First-principles data

compound	system	method	remark	mean Bader charge of the Si bonded to it (before the kick) [e]
H/Si(110) with one H atop every surface Si atom	recoil ejection of H from the surface, kick 25° from the outward normal at a random open azimuth to the H atom, which has 1 H-Si bond to the surface and is outermost, 1.25 nm² cell at 0 K	r²SCAN	Bader's method divides the host's own bonds unreliably	0.54